First-principles data

Q: What does LDA give for an antiparallel bilayer of SnSe2 sliding from AbC AcB to AbC BaC stacking (under a vertical pressure of 4 GPa, sites lettered from the bottom, anions in capitals) (remark: the same calculation in r2SCAN+rVV10 missed its lab check)?
A: The domain wall (DW) width (shear type, Frenkel-Kontorova estimate) is 1.76 nm.

Task: estimate the PBEsol result for the band of the bend of OH bonded to two Ga (the 2nd highest in wavenumber of 6 such; 4 modes per cell) on hydroxylated (010)-oriented β-Ga2O3 surface with 5.8 × 10¹⁴ terminal and 5.8 × 10¹⁴ bridging OH per cm² (1.4 nm² cell) (remark: such values missed their lab check in r2SCAN+rVV10).
Answer: harmonic vibrational frequency (intensity-weighted average) 1216 cm-1

Task: estimate the harmonic transition-state theory on RPBE//rev-vdW-DF2 result for the reaction N2H4* → NH2NH* + H* on Ru(10-11).
Answer: log10 of the forward rate coefficient in s⁻¹ at 200 °C 6.0, log10 of the forward rate coefficient in s⁻¹ at 300 °C 7.2, log10 of the forward rate coefficient in s⁻¹ at 400 °C 8.1, log10 k_b (s⁻¹ per site, unit coverages) at 300 °C 0.3 and base-10 logarithm of the reactive sticking coefficient at 300 °C -2.1

Task: estimate the RPBE//rev-vdW-DF2 result for CH3CH(CH3)NCHCHN* → CH3CH(CH3)NCHCH* + N* on Ni/Si-terminated NiSi(111).
Answer: activation energy from the adsorbed reactant 1.11 eV

Q: What does HSE06 give for As_Al in ordered Ga0.125Al0.875N in Cm, no. 8 (an ordered alloy, on the 2a site with 4 N neighbours at a mean 1.90 Å) (remark: the host's gap may be too narrow)?
A: The (2+/0) level relative to the valence band maximum is 3.14 eV, the (2+/0) level's depth below the conduction band minimum is 2.09 eV, the (0/2−) level relative to the valence band maximum is 4.51 eV and the (0/2−) level's depth below the conduction band minimum is 0.72 eV.

Task: estimate the r2SCAN result for an In atom (bonded to 5 O; 2.70 Å from the defect) at interstitial H (charge -1; as a hydroxyl; nearest metals Ga at 2.4 Å, In at 2.6 Å, In at 2.7 Å, Ga at 2.7 Å and Ga at 2.9 Å) in amorphous InGaZnO4 of low density (5.53 g/cm³) (remark: not checked against measurements; a learned potential made the glass; metals trap two of the electrons, and in HSE06 such forms are almost never as stable as charge +1; without the cell's charged background, about 0.2 eV higher per unit of positive charge; with the core hole its sign may differ).
Answer: In 1s binding energy shift in the initial-state approximation, relative to the In mean in the pristine film -0.21 eV and In 1s binding energy shift in the initial-state approximation, relative to the same atom without the defect 0.05 eV

Task: estimate the rev-vdW-DF2 result for adsorbed cyclo-C(CH3)N(CH3)SiN(CH3) on the (0001) surface of cobalt (remark: this method missed its lab check).
Answer: energy of formation from CH4(g), NH3(g), SiH4(g) and H2(g) 2.56 eV

Q: What does r²SCAN+rVV10 give for one Kr atom in amorphous SiO2 of ordinary density, built by bond switching (at one cell's lowest site, centred 3.21 Å from the nearest atom of the undisturbed glass, closest contact Kr to O 3.26 Å) (remark: not checked against measurements; the glass is a bond-switching model)?
A: The gas insertion energy E_ins (w.r.t. the free gas, negative for binding) is -0.29 eV and the zero-point energy correction to the solution energy is 0.01 eV.

Q: What does HSE06 (relaxed in HSE06) give for an O2 molecule at an interstitial site in amorphous InGaZnO with an In:Ga:Zn ratio of 1:1:4 (at a site beside a void where it rests at charge 0 as a triplet O2 molecule, with O bonded to Zn at 2.48 Å, and O bonded to no metal) (remark: a learned potential made the glass; not checked against measurements, and a related check on crystals missed; one site in one model)?
A: The (0/2−) level's depth below the conduction band minimum is 0.57 eV, the (0/−) level's depth below the conduction band minimum is 0.66 eV and the (−/2−) level's depth below the conduction band minimum is 0.47 eV.

Task: estimate the HISS + transition-state theory with a kT/h prefactor result for V_O near the orthorhombic Hf0.5Zr0.5O2(100)/amorphous SiO2 interface (5.0 Å into the amorphous SiO2 from interface 1, total charge 0, reaction: Si-Si + H2O → Si-OH + H-Si) (remark: one path at one site in one model; may include a change elsewhere in the stack; the products have a lower arrangement; not checked against measurements).
Answer: log10 of the ZPE-corrected reverse rate constant in s⁻¹ at 125 °C -20.9 and log10 of the ZPE-corrected reverse rate constant in s⁻¹ at 400 °C -6.9

Q: What does HSE06 on r²SCAN geometries give for an In atom (bonded to 5 O; 2.98 Å from the defect) at interstitial H (charge +1; as a hydroxyl; nearest metals Zn at 2.4 Å, In at 2.5 Å, In at 2.7 Å, Ga at 3.0 Å and In at 3.0 Å) in amorphous 3:1:2 indium-gallium-zinc oxide (remark: such values missed their lab check, which had only other elements; a learned potential made the glass)?
A: The ¹¹⁵In quadrupolar coupling constant C_Q is -198 MHz.

Task: estimate the transition-state theory on ωB97M-V//r²SCAN+rVV10 result for the reaction [C4H12NSi]* + Ru(tmm)(CO)3 → [C4H12NSi]Ru(tmm)(CO)2* + CO (Ru(tmm)(CO)3 = tricarbonyl(trimethylenemethane)ruthenium) at a full inhibitor layer of bis(dimethylamino)dimethylsilane (bound by SiMe2(NMe2)2 + H* → SiC4H12N* + C2H7N; 1.8 per nm²), less one molecule per cell, on a-Al2O3 slab with 7.2 surface OH per nm² (1.11 nm² cell, gas at 10 Pa) (remark: not checked against measurements; an unconfirmed saddle; one patch of a glass that a learned potential made; the slab has a lower form; with estimated vibrations).
Answer: decadic logarithm of the rate coefficient in s⁻¹ for reaction out of the adsorbed state at 250 °C -6.1

Task: estimate the HSE06-D3(BJ)//r²SCAN+rVV10 result for the reaction AlMe2(OiPr) → AlMe(OiPr)* + Me* (AlMe2(OiPr) = isopropoxodimethylaluminium) on a-HfO2 slab with 6.7 surface OH per nm² (1.19 nm² cell) (remark: not checked against measurements; one patch of a glass that a learned potential made).
Answer: reaction energy from the separated reactants to the adsorbed products -2.32 eV

Q: What does RPBE ΔSCF on r²SCAN+rVV10 geometries give for a Ru atom (bonded to 10 C) of gaseous (benzene)(1,3-cyclohexadiene)ruthenium (Ru(C6H6)(chd)) (isolated molecule) (remark: its lab check passed, but lacked some of these elements; less sure for a transition metal in a compound)?
A: The core-level Ru 3d5/2 binding-energy shift (relative to Ru bonded to 10 C in gaseous RuCp2) is -0.37 eV.

Task: estimate the r²SCAN+rVV10//rev-vdW-DF2 result for the elementary step H2O* + * → OH* + H* on NiSi2(111) with Si termination (remark: not checked against measurements).
Answer: reaction energy with each species adsorbed separately -1.35 eV

Q: What does transition-state theory on r²SCAN+rVV10 give for the reaction [C4H10O3Si]H* + MoCl5 → [C4H10O3Si]MoCl4* + HCl at a full inhibitor layer of butyltrihydroxysilane (bound by Si(nBu)(OH)3 → SiC4H11O3* + ½ H2; 5.4 per nm²), less one molecule per cell, on bare W(110) (1.48 nm² cell, gas at 10 Pa) (remark: not checked against measurements; an unconfirmed saddle; each molecule is taken to wait as the bound ion; the adsorbed precursor is ionized, so this holds only at about one per cell; the reference layer relaxed to a lower form; with estimated vibrations)?
A: The Arrhenius activation energy for reaction from the adsorbed state (400 °C) is 1.01 eV, the base-10 logarithm of the Arrhenius A factor for reaction from the adsorbed precursor state in s⁻¹ at 400 °C is 11.4 and the decadic logarithm of the rate coefficient in s⁻¹ for reaction out of the adsorbed state at 400 °C is 3.8.